PbNbSe2 (P-6m2, No. 187)
functional: r²SCAN
density: 7.72 g/cm³
energy above competing phases: -12 meV/atom
cohesive energy: 4.41 eV/atom
states at Fermi level: 0.46 per eV per atom

Sc3Tl2 (Immm, No. 71)
functional: r²SCAN
density: 7.72 g/cm³
cohesive energy: 3.54 eV/atom
states at Fermi level: 0.54 per eV per atom

K2NiF4-type Sr2ZrO4
functional: r²SCAN
density: 5.07 g/cm³
energy above competing phases: 34 meV/atom
cohesive energy: 6.33 eV/atom

RbMn2CuAs2 (P4/nmm, No. 129)
functional: r²SCAN+rVV10
density: 5.40 g/cm³
cohesive energy: 3.42 eV/atom

Sr2NI (strontium nitride iodide) (R-3m, No. 166)
functional: r²SCAN
density: 4.85 g/cm³
cohesive energy: 3.71 eV/atom

Na3CuO2 (Ibam, No. 72), nonmagnetic calculation
functional: GGA-PBE
density: 3.22 g/cm³
cohesive energy: 3.27 eV/atom

LiDyS2 (P-3m1, No. 164)
functional: r²SCAN+rVV10
density: 4.75 g/cm³
energy above competing phases: 61 meV/atom

Sr2TiGeO6 (P4/mmm, No. 123)
functional: r²SCAN
density: 5.67 g/cm³
cohesive energy: 5.88 eV/atom

CsLa3O5 (R3m, No. 160)
functional: r²SCAN+rVV10
density: 6.22 g/cm³
energy above competing phases: 47 meV/atom
cohesive energy: 6.38 eV/atom

TlGdBr6 (F222, No. 22)
functional: r²SCAN+rVV10
density: 3.82 g/cm³
energy above competing phases: 74 meV/atom
cohesive energy: 3.22 eV/atom

Fe6CuInH2 (Fm-3m, No. 225)
functional: r²SCAN
density: 8.09 g/cm³
energy above competing phases: 115 meV/atom
cohesive energy: 3.79 eV/atom
states at Fermi level: 0.45 per eV per atom

Cu5Sn2Te7 (C2, No. 5)
functional: r²SCAN+rVV10
density: 6.23 g/cm³
energy above competing phases: -21 meV/atom
cohesive energy: 3.38 eV/atom
states at Fermi level: 0.28 per eV per atom